DFT results

compound  space group  case  theory  result  observed
Mg (1 0 0)  I4/mmm, #139  Mg termination above Mg  r2SCAN meta-GGA  work function φ 3.5 eV  Mg (P63/mmc): work function 3.68 eV (polycrystal, photoelectric)
MgPd2PtO6 (magnesium palladium platinum oxide)  Cmmm, #65  cobalt substituting for magnesium, assuming phase equilibrium with the bulk decomposition products  r2SCAN with HSE06 band edges  charge-state 0 formation energy (E_F at the VB maximum) 1.01 eV  -